First-principles data

At the r2SCAN+rVV10 level, Hg2CdSeS2 (110) in Cmc2_1 (HgCdSeS-terminated, with Hg2S2 beneath) shows a tensile surface stress averaged over directions of 0.3 N/m.
At the r2SCAN+rVV10 level, C8H4O4Sn (10-1) in C2 (O-terminated, with HO beneath) shows a tensile surface stress averaged over directions of 0.0 N/m.
According to r2SCAN, Mg2CoRh5B2 (110) in P4/mbm (terminated by half a layer of Co, with MgRh2 beneath) has a tensile surface stress averaged over directions of 1.9 N/m.
According to r2SCAN+rVV10, SnO (110) in Cmce (O-terminated, with Sn, pattern: 1 of 2 that end so beneath) has a tensile surface stress averaged over directions of -0.1 N/m.
According to r2SCAN, BaCaSi (101) in Pnma (Ba-terminated, with Si, Ba and Ca beneath) has a tensile surface stress averaged over directions of 0.3 N/m.
According to r2SCAN, the (103) surface of SrIr2Ge2 in I4/mmm (ending in Ir over Ge) has a tensile surface stress averaged over directions of -0.4 N/m.
At the r2SCAN level, PrNi2P2 (001) in I4/mmm (terminated by half a layer of Pr, with P beneath) shows a tensile surface stress averaged over directions of 1.7 N/m.
According to r2SCAN, the (110) surface of GeV4Se8 in I-4m2 (ending in 2 Se over 2 Se and 2 V) has a tensile surface stress averaged over directions of 0.3 N/m.
At the r2SCAN level, PdAuBi2 (10-11) in P-3m1 (terminated by half a layer of Pd, with Bi beneath) shows a tensile surface stress averaged over directions of 0.3 N/m.
At the r2SCAN level, MnP-type MoAs (101) (As-terminated, with As and Mo beneath) shows a tensile surface stress averaged over directions of 2.1 N/m.
At the r2SCAN level, the (21-30) surface of TlMo3Se3 in P63/m (ending in Se over half a plane of Mo2Se4, Tl, 2 Mo, Se and 2 Mo) shows a tensile surface stress averaged over directions of 0.1 N/m.
At the r2SCAN level, the (10-11) surface of Sr3Au2 in R-3 (ending in Au over Sr) shows a tensile surface stress averaged over directions of 0.1 N/m.
According to r2SCAN+rVV10, Rb2PuO2Cl4 (110) in C2/m (Cl-terminated, with Rb beneath) has a tensile surface stress averaged over directions of 0.1 N/m.
At the r2SCAN level, Mn2Al13 (010) in P-1 (Al-terminated, with MnAl2 beneath) shows a tensile surface stress averaged over directions of 1.0 N/m.
According to r2SCAN, the (001) surface of TiB in Pnma (ending in Ti over B) has a tensile surface stress averaged over directions of 1.7 N/m.
According to r2SCAN, Ba2Cu2FeF12 (010) in P-1 (terminated by half a layer of F, with half a layer of F, half a layer of Fe, half a layer of F, half a layer of F and F beneath) has a tensile surface stress averaged over directions of 0.5 N/m.
At the r2SCAN+rVV10 level, the (0001) surface of K3P in P63/mmc (ending in K over KP) shows a tensile surface stress averaged over directions of 0.6 N/m.
At the r2SCAN level, Nb6RhPd (111) in Pm-3 (terminated by half a layer of Pd, with 3 Nb beneath) shows a tensile surface stress averaged over directions of 2.7 N/m.
According to r2SCAN, LaNiGa2 (131) in Cmmm (Ni-terminated, with Ga beneath) has a tensile surface stress averaged over directions of 0.5 N/m.
According to r2SCAN, the (01-12) surface of Ba2Sr6Ca3 in R-3m (ending in Ca over Sr) has a tensile surface stress averaged over directions of 0.0 N/m.
At the r2SCAN level, KGdPdO3 (001) in C2/m (K-terminated, with O beneath) shows a tensile surface stress averaged over directions of 0.0 N/m.
At the r2SCAN level, Ho2NiSn6 (110) in Cmmm (Sn-terminated, with Ho beneath) shows a tensile surface stress averaged over directions of 1.4 N/m.
According to r2SCAN, the (10-11) surface of Ni3Tl2S2 in R-3m (ending in half a plane of NiTl over S) has a tensile surface stress averaged over directions of 0.1 N/m.
According to r2SCAN, tetragonal Pt2Si (001) (terminated by half a layer of Si, with 2 Pt beneath) has a tensile surface stress averaged over directions of 0.3 N/m.
According to r2SCAN, Sc3Fe2Si3 (100) in Cmcm (Sc3Fe2Si3-terminated, with Sc3Fe2Si3 beneath) has a tensile surface stress averaged over directions of 0.8 N/m.
According to r2SCAN+rVV10, GaBr2 (101) in Pnna (Ga-terminated, with Br beneath) has a tensile surface stress averaged over directions of 0.0 N/m.
At the r2SCAN level, Cu2HgSiTeS3 (010) in Cm (CuS-terminated, with HgSiTeS beneath) shows a tensile surface stress averaged over directions of 0.0 N/m.
At the r2SCAN level, ordered Mg0.25Zn0.75Se (102) in I-42m (MgZn3Se4-terminated, with MgZn3Se4 beneath) shows a tensile surface stress averaged over directions of 0.3 N/m.
At the r2SCAN level, a (001) slab of zincospiroffite (Zn2Te3O8) (O-terminated, with Te beneath) shows a tensile surface stress averaged over directions of -0.1 N/m.
At the r2SCAN level, Fe3Ga2 (01-15) in R-3m (Fe3Ga2-terminated, with Fe3Ga2 beneath) shows a tensile surface stress averaged over directions of 2.4 N/m.
At the r2SCAN level, the (10-12) surface of SrZnSi in P63/mmc (ending in ZnSi over 2 Sr) shows a tensile surface stress averaged over directions of 0.2 N/m.
At the r2SCAN+rVV10 level, Zr5Te8 (20-1) in C2/m (terminated by half a layer of Zr, with 4 Te beneath) shows a tensile surface stress averaged over directions of -0.1 N/m.